compound; system; functional; remark; initial-state O 1s binding-energy shift (relative to its element's mean in the defect-free film) [eV]; initial-state O 1s binding-energy shift (relative to the same atom without the defect) [eV]
a-InGaZnO₄ cooled at a rate of 270 × 10¹² K/s; "O atom (bonded to 1 In, 1 Ga and 1 Zn; 2.71 Å from the defect) at interstitial H (charge +1; as a hydroxyl; nearest metals Ga at 2.4 Å, In at 2.6 Å, In at 2.8 Å, Zn at 2.9 Å and Ga at 3.1 Å)"; r²SCAN; "not checked against measurements; a learned potential made the glass; without the cell's charged background, about 0.2 eV higher per unit of positive charge; with the core hole its sign may differ"; -0.32; 0.02